First-principles data

crystal; space group; functional; result
tetragonal Fr2GeCl4; I4/mmm; hybrid DFT (HSE06); calculated direct gap E_g,dir 2.281 eV
tetragonal Hf2PdIn; P4/mmm; HISS; "elastic stiffness coefficient c13 107.7 GPa; elastic stiffness coefficient c33 181.2 GPa; elastic stiffness coefficient c44 55.77 GPa; Poisson's ratio ν_H in the Hill approximation 0.359; longitudinal sound speed in the polycrystalline material 3.796 km/s; S-wave velocity of the polycrystalline material 1.782 km/s"
tetragonal Al2CTe; P-4m2; DFT (PBEsol); lowest zone-center optical phonon frequency (negative if imaginary) 139.5 1/cm
tetragonal Y2SiS; P4/mmm; r2SCAN+SOC; ΔE_f -1.64 eV per atom